Te_{As} in Mg2AsH (#123) (1 in 8) was studied in PBE+D4, where its average DOS within approximately ±0.4 eV of the Fermi level equals 0.064 states/eV per atom.

Neutral W_{Mo} in W7Mo (#115) (32-atom cell) was studied in rSCAN, where its average DOS within approximately ±0.4 eV of the Fermi level equals 0.399 states/eV per atom.

Within PBEsol, neutral V_{Pt} in FePtSi4 (#166) (24-atom cell) is found to have an average DOS within approximately ±0.4 eV of the Fermi level of 0.440 states/eV per atom.

Within PBE, a 2D sheet of WTiSe4 is found to have an average DOS within approximately ±0.4 eV of the Fermi level of 0.561 states/eV per atom.

Within revTPSS, HfTi3Si4 (#6) is found to have an average DOS within approximately ±0.4 eV of the Fermi level of 0.367 states/eV per atom.

TaNb2CN2 (#6) was studied in PBE (remark: doubtful: the average over energy may be far from the value at the Fermi level itself, and can even change the other way), where its average DOS within approximately ±0.4 eV of the Fermi level equals 0.248 states/eV per atom.

Neutral V_{S} (next to 2 Hf and 1 Zr) in HfZrS2Te2 (#6) (24-atom cell) was studied in r2SCAN+D3(BJ), where its average DOS within approximately ±0.4 eV of the Fermi level equals 0.419 states/eV per atom.

RhCo2 (#156) was studied in PBEsol, where its average DOS within approximately ±0.4 eV of the Fermi level equals 1.176 states/eV per atom, its spin polarization around the Fermi energy equals -18.07 % and its largest single-site spin moment (m_max) equals 1.824 μB.

Within r2SCAN, ScInZr2N4 (R3m) is found to have an average DOS within approximately ±0.4 eV of the Fermi level of 0.189 states/eV per atom.

P_{Ge} (next to 1 Ge and 3 Sn) in SnGe (#164) (25% P) was studied in LDA, where its average DOS within approximately ±0.4 eV of the Fermi level equals 0.220 states/eV per atom.

Neutral V_{Ti} in TiNbSi4 (#22) (36-atom cell) was studied in PBEsol, where its average DOS within approximately ±0.4 eV of the Fermi level equals 0.314 states/eV per atom.

Neutral Ge_{Si} (next to 5 Ge, 4 Mo and 1 W) in WMoGe2Si2 (#99) (24-atom cell) was studied in PBEsol, where its average DOS within approximately ±0.4 eV of the Fermi level equals 0.196 states/eV per atom.

Within LDA, Pd_{Ni} in nickel trialuminide (#65) (25% Pd) is found to have an average DOS within approximately ±0.4 eV of the Fermi level of 0.392 states/eV per atom.

fcc titanium was studied in PBEsol, where its average DOS within approximately ±0.4 eV of the Fermi level equals 1.625 states/eV per atom.

Within r2SCAN+D3(BJ), Sb_{Se} (site 1 of 3) in SnPt2Se6 (#164) (1 in 24) is found to have an average DOS within approximately ±0.4 eV of the Fermi level of 0.157 states/eV per atom.

Within rev-vdW-DF2, Bi_{Te} (site 3 of 6) in Mo2SeTe3 (#6) (16.7% Bi) is found to have an average DOS within approximately ±0.4 eV of the Fermi level of 0.457 states/eV per atom.

Within LDA (VWN), WMo2ReS8 (#25) is found to have an average DOS within approximately ±0.4 eV of the Fermi level of 0.242 states/eV per atom.

Neutral V_{Au} (next to 12 Au) in CuAu7 (#225) (32-atom cell) was studied in r2SCAN, where its average DOS within approximately ±0.4 eV of the Fermi level equals 0.268 states/eV per atom.

Within PBEsol, BaMg4La (F-43m) is found to have an average DOS within approximately ±0.4 eV of the Fermi level of 0.934 states/eV per atom.

Within PBE, neutral V_{Se} (next to 3 Nb) in NbWSe2Te2 (#156) (24-atom cell) is found to have an average DOS within approximately ±0.4 eV of the Fermi level of 0.278 states/eV per atom.

Within PBE, CaPb3 (#221) (remark: doubtful) is found to have an average DOS within approximately ±0.4 eV of the Fermi level of 0.512 states/eV per atom.

Within PBEsol, Co substituting for Fe in L12 Ni3Fe (Pm-3m) (1 in 8) is found to have an average DOS within approximately ±0.4 eV of the Fermi level of 0.956 states/eV per atom, a spin polarization around the Fermi energy of -62.17 %, a total spin moment per cell of 37.88 μB and a largest single-site spin moment (m_max) of 2.932 μB.

Within r2SCAN, zirconium(III) nitride (#71) is found to have an average DOS within approximately ±0.4 eV of the Fermi level of 0.315 states/eV per atom.

NbPt2Si3 (#26) was studied in optB88-vdW, where its average DOS within approximately ±0.4 eV of the Fermi level equals 0.313 states/eV per atom.

Neutral V_{Ge} (site 4 of 7) in Sn5Ge11 (#25) (32-atom cell) was studied in PBEsol, where its average DOS within approximately ±0.4 eV of the Fermi level equals 0.216 states/eV per atom.

Neutral Ti_{Nb} in Ti5Nb (#191) (36-atom cell) was studied in r2SCAN+SOC, where its average DOS within approximately ±0.4 eV of the Fermi level equals 1.145 states/eV per atom.

Within LDA, Si_{Ge} in Cu2Sb-type manganese aluminum germanide (#129) (25% Si) is found to have an average DOS within approximately ±0.4 eV of the Fermi level of 0.590 states/eV per atom, a spin polarization around the Fermi energy of -33.33 %, a total spin moment per cell of 7.598 μB and a largest single-site spin moment (m_max) of 1.860 μB.

Neutral V_{Cu} (site 2 of 2) in Cu6GaSn (#187) (24-atom cell) was studied in PBEsol, where its average DOS within approximately ±0.4 eV of the Fermi level equals 0.323 states/eV per atom.

TaMn2 (#194) was studied in r2SCAN, where its average DOS within approximately ±0.4 eV of the Fermi level equals 1.330 states/eV per atom.

Neutral As_{Cu} in SrCu2As2 (#139) (25-atom cell) was studied in MS2, where its average DOS within approximately ±0.4 eV of the Fermi level equals 0.316 states/eV per atom.

Within PBE, Ga_{Bi} in maldonite (Au2Bi) (1 in 8) (remark: doubtful) is found to have an average DOS within approximately ±0.4 eV of the Fermi level of 0.280 states/eV per atom.

Within revTPSS, LaY3Se4 (#221) is found to have an average DOS within approximately ±0.4 eV of the Fermi level of 0.514 states/eV per atom.